Simulation summary

formula	symmetry	case	method	remark	result
trigonal NbV<sub>5</sub>	P-3m1, No. 164	under uniaxial strain of -2% in the [0001] direction	r2SCAN	-	mean transverse strain 0.849 %
orthorhombic PbHg<sub>3</sub>S<sub>2</sub>Se<sub>2</sub>	Pmm2, No. 25	Amm2 ordering	PET-OMAD-S (machine-learned potential)	-	volume 29 Å³ per atom
MgHg2ZnSe4	Ama2	-	r2SCAN	-	computed band gap 0.7 eV
tetragonal YLuCr<sub>2</sub>O<sub>8</sub>	I-4m2, No. 119	FM ordering	SCAN	-	net magnetic moment 0.2 μB per atom
tetragonal Pb<sub>3</sub>Ti<sub>2</sub>O<sub>5</sub>F<sub>4</sub>	I4/mmm, No. 139	4 GPa	r2SCAN	-	change in volume -2.974 %
orthorhombic TiRu<sub>3</sub>	Imm2, No. 44	at the lattice parameters of CrRu<sub>3</sub>	r2SCAN	-	mean distance to the nearest neighbour 2.584 Å; mean distance from the Ti site to its 12 nearest neighbours 2.646 Å
tetragonal carbon diselenide (CSe<sub>2</sub>)	P4<sub>2</sub>/mnm, No. 136	4.5 GPa	r²SCAN+D3(BJ)	doubtful	lattice constant a 4.945 Å; lattice constant c 5.551 Å
tetragonal Ni<sub>3</sub>In<sub>4</sub>Sn	P4mm, No. 99	-	PET-OMat-S (machine-learned potential)	-	volume 19 Å³ per atom
cubic NiZnAs	F-43m, No. 216	-	mBEEF	-	volume 15 Å³ per atom
tetragonal Rb<sub>2</sub>FeF<sub>5</sub>	P4/mmm, No. 123	-	HSE06	-	net magnetic moment 0.0 μB per atom
rhombohedral Ta<sub>5</sub>Si<sub>2</sub>C<sub>7</sub>	R3m, No. 160	-	r²SCAN+rVV10	-	density 10.35 g/cm³; mean distance to the nearest neighbour 1.924 Å; lattice constant a 2.827 Å; lattice constant c 72.72 Å; mean distance from the Ta site to its first shell of neighbours 2.730 Å
rhombohedral VN<sub>2</sub>S<sub>6</sub>	R3, No. 146	-	SOGGA11	doubtful: it includes the strain energy of another functional's geometry	formation energy 0.5 eV per atom